With r2SCAN meta-GGA, we obtain for Ag_Pd (next to 2 Pd, 6 Ru and 4 Ta) in Ta2Ru3Pd3 (Pmmm) (1 in every 12 substituted) a substitution energy of 1.32 eV.
With r2SCAN meta-GGA, we obtain for Y5PtSe4 (I4/mmm) a volume of 24.2 Å³ per atom.